1. Ca5YPt6 (space group Cmmm): r²SCAN calcium 3d density of states at the Fermi energy per eV per calcium atom 0.12, yttrium 4d density of states at the Fermi energy per eV per yttrium atom 0.24, platinum 5d density of states at the Fermi energy per eV per platinum atom 0.081
2. InPtBa₂O₆ (space group Fm3̄m): r²SCAN barium 5d density of states at the Fermi energy per eV per barium atom 0.086, platinum 5d density of states at the Fermi energy per eV per platinum atom 1.74, indium 5s density of states at the Fermi energy per eV per indium atom 0.001, indium 5p density of states at the Fermi energy per eV per indium atom 0.030, oxygen 2p density of states at the Fermi energy per eV per oxygen atom 0.50
3. CuMnSe2 (space group P-4m2): r²SCAN copper 3d density of states at the Fermi energy per eV per copper atom 0.44, manganese 3d density of states at the Fermi energy per eV per manganese atom 0.20, selenium 4p density of states at the Fermi energy per eV per selenium atom 0.49
4. Cr₂Hf (space group Cmcm): r²SCAN hafnium 5d density of states at the Fermi energy per eV per hafnium atom 0.42, chromium 3d density of states at the Fermi energy per eV per chromium atom 0.62
5. Ir₂NiTe₄ (space group Fd3̄m): r²SCAN iridium 5d density of states at the Fermi energy per eV per iridium atom 0.17, nickel 3d density of states at the Fermi energy per eV per nickel atom 0.35, tellurium 5s density of states at the Fermi energy per eV per tellurium atom 0.005, tellurium 5p density of states at the Fermi energy per eV per tellurium atom 0.23
6. AgNi₄La₂Sb₃ (space group P4̄m2): r²SCAN lanthanum 5d density of states at the Fermi energy per eV per lanthanum atom 0.54, lanthanum 4f density of states at the Fermi energy per eV per lanthanum atom 0.075, nickel 3d density of states at the Fermi energy per eV per nickel atom 0.49, silver 4d density of states at the Fermi energy per eV per silver atom 0.047, antimony 5s density of states at the Fermi energy per eV per antimony atom 0.016, antimony 5p density of states at the Fermi energy per eV per antimony atom 0.26
7. Ra2EuWO6 (space group Fm-3m): r²SCAN radium 6d density of states at the Fermi energy per eV per radium atom 0.007, europium 5d density of states at the Fermi energy per eV per europium atom 0.013, europium 4f density of states at the Fermi energy per eV per europium atom 2.00, tungsten 5d density of states at the Fermi energy per eV per tungsten atom 0.052, oxygen 2p density of states at the Fermi energy per eV per oxygen atom 0.010
8. AlIn₂Ca₈ (space group Immm): r²SCAN calcium 3d density of states at the Fermi energy per eV per calcium atom 0.32, indium 5s density of states at the Fermi energy per eV per indium atom 0.004, indium 5p density of states at the Fermi energy per eV per indium atom 0.17, aluminum 3p density of states at the Fermi energy per eV per aluminum atom 0.17
9. InAuZr₄N₂ (space group P6̄m2): r²SCAN zirconium 4d density of states at the Fermi energy per eV per zirconium atom 0.60, gold 5d density of states at the Fermi energy per eV per gold atom 0.11, indium 5s density of states at the Fermi energy per eV per indium atom 0.015, indium 5p density of states at the Fermi energy per eV per indium atom 0.16, nitrogen 2p density of states at the Fermi energy per eV per nitrogen atom 0.078
10. Ni₅ZrP (space group P4/mmm): r²SCAN zirconium 4d density of states at the Fermi energy per eV per zirconium atom 0.32, nickel 3d density of states at the Fermi energy per eV per nickel atom 0.44, phosphorus 3p density of states at the Fermi energy per eV per phosphorus atom 0.38
11. Ir₂Zr₂Ge (space group C2/c): r²SCAN zirconium 4d density of states at the Fermi energy per eV per zirconium atom 0.53, iridium 5d density of states at the Fermi energy per eV per iridium atom 0.31, germanium 4s density of states at the Fermi energy per eV per germanium atom 0.016, germanium 4p density of states at the Fermi energy per eV per germanium atom 0.25
12. Pa₂H₅ (space group Ibam): r²SCAN protactinium 6d density of states at the Fermi energy per eV per protactinium atom 0.36, protactinium 5f density of states at the Fermi energy per eV per protactinium atom 1.29, hydrogen 1s density of states at the Fermi energy per eV per hydrogen atom 0.007
13. Co₂Fe (space group I4/mmm): r²SCAN iron 3d density of states at the Fermi energy per eV per iron atom 0.57, cobalt 3d density of states at the Fermi energy per eV per cobalt atom 0.59
14. CaYMgAl (space group F-43m): r²SCAN calcium 3d density of states at the Fermi energy per eV per calcium atom 0.48, yttrium 4d density of states at the Fermi energy per eV per yttrium atom 0.77, aluminum 3p density of states at the Fermi energy per eV per aluminum atom 0.10
15. V2CoSi (space group Ama2): r²SCAN vanadium 3d density of states at the Fermi energy per eV per vanadium atom 0.87, cobalt 3d density of states at the Fermi energy per eV per cobalt atom 0.77, silicon 3p density of states at the Fermi energy per eV per silicon atom 0.14
16. Mg2HfPt9 (space group P4/mmm): r²SCAN hafnium 5d density of states at the Fermi energy per eV per hafnium atom 0.26, platinum 5d density of states at the Fermi energy per eV per platinum atom 0.79
17. VCr₂Te₄ (space group Cm): r²SCAN chromium 3d density of states at the Fermi energy per eV per chromium atom 0.37, vanadium 3d density of states at the Fermi energy per eV per vanadium atom 1.03, tellurium 5s density of states at the Fermi energy per eV per tellurium atom 0.024, tellurium 5p density of states at the Fermi energy per eV per tellurium atom 0.20
18. Co₃Th₃Sb₄ (space group I4̄3d): r²SCAN thorium 6d density of states at the Fermi energy per eV per thorium atom 0.51, thorium 5f density of states at the Fermi energy per eV per thorium atom 0.24, cobalt 3d density of states at the Fermi energy per eV per cobalt atom 1.52, antimony 5s density of states at the Fermi energy per eV per antimony atom 0.015, antimony 5p density of states at the Fermi energy per eV per antimony atom 0.28
19. TiYP₂ (space group R3̄m): r²SCAN yttrium 4d density of states at the Fermi energy per eV per yttrium atom 0.29, titanium 3d density of states at the Fermi energy per eV per titanium atom 1.32, phosphorus 3p density of states at the Fermi energy per eV per phosphorus atom 0.12
20. AlFe₃ (space group R3̄m): r²SCAN iron 3d density of states at the Fermi energy per eV per iron atom 0.46, aluminum 3p density of states at the Fermi energy per eV per aluminum atom 0.20
21. Ga₄CrV₄ (space group I4/mmm): r²SCAN vanadium 3d density of states at the Fermi energy per eV per vanadium atom 0.92, chromium 3d density of states at the Fermi energy per eV per chromium atom 0.72, gallium 4s density of states at the Fermi energy per eV per gallium atom 0.023, gallium 4p density of states at the Fermi energy per eV per gallium atom 0.12
22. Au₅Sr₄Ge₂ (space group P2/m): r²SCAN strontium 4d density of states at the Fermi energy per eV per strontium atom 0.39, gold 5d density of states at the Fermi energy per eV per gold atom 0.062, germanium 4s density of states at the Fermi energy per eV per germanium atom 0.022, germanium 4p density of states at the Fermi energy per eV per germanium atom 0.51
23. Bi₃TeSe₆ (space group P2₁/m): r2SCAN+rVV10 bismuth 6s density of states at the Fermi energy per eV per bismuth atom 0.001, bismuth 6p density of states at the Fermi energy per eV per bismuth atom 0.014, tellurium 5s density of states at the Fermi energy per eV per tellurium atom 0.011, tellurium 5p density of states at the Fermi energy per eV per tellurium atom 0.20, selenium 4p density of states at the Fermi energy per eV per selenium atom 0.033
24. Sn₂Ga (space group R3̄m): r²SCAN gallium 4s density of states at the Fermi energy per eV per gallium atom 0.078, gallium 4p density of states at the Fermi energy per eV per gallium atom 0.34, tin 5s density of states at the Fermi energy per eV per tin atom 0.066, tin 5p density of states at the Fermi energy per eV per tin atom 0.36